Computed values

We ran HSE06 hybrid DFT on As on the Sn site in Zr5GaSn3 in P6_3/mcm (1 out of 12) and found that its DOS within ~0.4 eV of E_F is 0.481 states/eV per atom. When Fe2HfSi2 in Pbcm is calculated with optB86b-vdW, the DOS within ~0.4 eV of E_F is 0.649 states/eV per atom, the spin polarisation in the vicinity of the Fermi level is -9.64 % and the largest local spin magnetic moment μ_spin is 0.962 μ_B.